Pt3Au (Pm-3m); HSE06 (remark: doubtful); D(E) averaged from about 0.4 eV below to about 0.4 eV above EF 0.625 states/eV per atom